DFT results

crystal	space group	functional	remark	energy of mixing from Mn4Pd3Ni and Fe4Pd3Ni in the I4/mmm structure [meV/atom]
Mn7FePd6Ni2	#5	HSE06 hybrid DFT	not the ground state; doubtful: it includes the strain energy of another functional's geometry	15.64